We ran DFT-r2SCAN on orthorhombic RbFeBr3 (Ibam) and found that its density is 4.37 g/cc and its cohesive energy is 3.11 eV per atom.
We ran DFT-r2SCAN on tetragonal LiPN2 (I-42d) and found that its density is 2.95 g/cc and its cohesive energy is 4.60 eV per atom.
When GdPd (Pm-3m) is calculated with DFT-r2SCAN, the density is 9.98 g/cc, the formation energy with respect to competing phases is 49 meV atom⁻¹, the cohesive energy is 4.86 eV per atom and the DOS at the Fermi level is 0.63 per eV per atom.
When orthorhombic PbMnO3 (Pnma) is calculated with r²SCAN+U, the density is 7.83 g/cc and the formation energy with respect to competing phases is 104 meV atom⁻¹.
When cubic YRh3C (Pm-3m) is calculated with DFT-r2SCAN, the density is 9.51 g/cc, the formation energy with respect to competing phases is 8 meV atom⁻¹, the cohesive energy is 6.16 eV per atom and the DOS at the Fermi level is 0.09 per eV per atom.
When monoclinic Na2LiLuI6 (C2) is calculated with DFT-r2SCAN, the density is 4.27 g/cc, the formation energy with respect to competing phases is 13 meV atom⁻¹ and the cohesive energy is 3.04 eV per atom.
When BaWO4 (Cmc21) is calculated with DFT-r2SCAN, the density is 7.40 g/cc, the formation energy with respect to competing phases is 107 meV atom⁻¹ and the cohesive energy is 6.33 eV per atom. As measured, BaWO4 (tetragonal, I41/a) has a density of 6.4 g/cm³.
We ran DFT-PBE on CdRe3N6 (R3) and found that its density is 9.40 g/cc, its formation energy with respect to competing phases is 238 meV atom⁻¹, its cohesive energy is 5.37 eV per atom and its DOS at the Fermi level is 0.16 per eV per atom.
When Li2Fe5O8 (P1) is calculated with r²SCAN+U, the density is 3.78 g/cc and the formation energy with respect to competing phases is 82 meV atom⁻¹.
When triclinic Li5V3Te7O30 (P1) is calculated with r²SCAN+U, the density is 4.63 g/cc and the formation energy with respect to competing phases is 24 meV atom⁻¹.
When monoclinic Lu2Mo3Si4 (P2_1/c) is calculated with DFT-PBE, the density is 8.46 g/cc, the formation energy with respect to competing phases is 8 meV atom⁻¹, the cohesive energy is 5.74 eV per atom and the DOS at the Fermi level is 0.36 per eV per atom.
We ran r²SCAN+U on orthorhombic CaCrO3 (Pnma) and found that its density is 4.44 g/cc and its formation energy with respect to competing phases is 46 meV atom⁻¹.
We ran r²SCAN+rVV10 on hexagonal LaPO4 (P6_222) and found that its density is 4.01 g/cc, its formation energy with respect to competing phases is 63 meV atom⁻¹ and its cohesive energy is 6.48 eV per atom. Experiment gives LaPO4 (monazite, P21/c) a density of 5.08 g/cm³ (calculated from cell).
We ran r²SCAN+rVV10 on orthorhombic Na2AuBi (Cmcm) and found that its density is 7.26 g/cc, its formation energy with respect to competing phases is -18 meV atom⁻¹ and its cohesive energy is 2.56 eV per atom.
When LaIrGe (P213) is calculated with DFT-PBE, the density is 9.59 g/cc, the formation energy with respect to competing phases is 8 meV atom⁻¹, the cohesive energy is 5.92 eV per atom and the DOS at the Fermi level is 0.30 per eV per atom.
When orthorhombic Au2SiS4 (I222) is calculated with r²SCAN+rVV10, the density is 5.52 g/cc, the formation energy with respect to competing phases is 73 meV atom⁻¹ and the cohesive energy is 3.83 eV per atom.
We ran r²SCAN+rVV10 on foordite SnNb2O6 and found that its density is 5.75 g/cc, its formation energy with respect to competing phases is -31 meV atom⁻¹ and its cohesive energy is 6.43 eV per atom.
When triclinic Fe3V2O10 (P-1) is calculated with r²SCAN+U, the density is 3.93 g/cc.
When monoclinic RbAuI4 (P2_1/c) is calculated with optB86b-vdW, the density is 5.44 g/cc and the formation energy with respect to competing phases is 5 meV atom⁻¹.
When tetragonal Sr2NiWO6 is calculated with DFT-r2SCAN, the density is 6.99 g/cc. Measurements on Sr2NiWO6 (tetragonal double perovskite, I4/m) find a density of 6.97 g/cm³ (powder, nanostructure, 292 K, X-ray density, nanocrystalline, 49 nm crystallites, XRD Rietveld refinement).
We ran DFT-r2SCAN on BaNi2Sn2 (P4/nmm) (no spin) and found that its density is 7.37 g/cc, its cohesive energy is 3.93 eV per atom and its DOS at the Fermi level is 0.674 per eV per atom.
When hexagonal MnNi6In2Ge4 (P6/mmm) is calculated with DFT-PBE, the density is 8.25 g/cc, the formation energy with respect to competing phases is 84 meV atom⁻¹, the cohesive energy is 4.17 eV per atom and the DOS at the Fermi level is 0.60 per eV per atom.
When GdSn2 (Cmcm) is calculated with DFT-r2SCAN, the density is 8.15 g/cc, the formation energy with respect to competing phases is -16 meV atom⁻¹, the cohesive energy is 4.13 eV per atom and the DOS at the Fermi level is 0.38 per eV per atom.
We ran DFT-r2SCAN on Li2YScO4 (P2/c) and found that its density is 3.87 g/cc, its formation energy with respect to competing phases is 33 meV atom⁻¹ and its cohesive energy is 6.01 eV per atom.
We ran DFT-r2SCAN on tetragonal ThGa2 (I4_1/amd) and found that its density is 9.27 g/cc, its formation energy with respect to competing phases is -102 meV atom⁻¹, its cohesive energy is 4.61 eV per atom and its DOS at the Fermi level is 0.13 per eV per atom.
We ran r²SCAN+U+rVV10 on KMnF4 (P-1) and found that its density is 3.52 g/cc and its formation energy with respect to competing phases is 62 meV atom⁻¹.
When tetragonal Np2AsTe (P4/mmm) is calculated with DFT-PBE, the density is 10.11 g/cc, the formation energy with respect to competing phases is 80 meV atom⁻¹, the cohesive energy is 4.54 eV per atom and the DOS at the Fermi level is 2.83 per eV per atom.
We ran r²SCAN+D3 on (SBrF2)(BF4) (Cm) and found that its density is 2.70 g/cc.
We ran DFT-r2SCAN on monoclinic CsInBr2 (C2/c) and found that its density is 4.00 g/cc, its formation energy with respect to competing phases is 31 meV atom⁻¹ and its cohesive energy is 2.82 eV per atom.
We ran DFT-r2SCAN on cubic BaSrZr2O6 (Fm-3m) and found that its density is 5.73 g/cc, its formation energy with respect to competing phases is 29 meV atom⁻¹ and its cohesive energy is 6.79 eV per atom.
When Yb2ZnPb (Fm-3m) (no spin) is calculated with DFT-r2SCAN, the density is 10.00 g/cc, the cohesive energy is 2.62 eV per atom and the DOS at the Fermi level is 0.448 per eV per atom.
We ran r²SCAN+U on monoclinic Ba2MnFeO6 (C2) and found that its density is 6.15 g/cc and its formation energy with respect to competing phases is 28 meV atom⁻¹.